DFT results

According to r2SCAN+rVV10, La<sub>2</sub>BaS<sub>4</sub> (space group Cmcm) has an elastic constant (C44) of 24.1 GPa, an elastic constant (C55) of 18.9 GPa and an elastic constant (C66) of 36.9 GPa.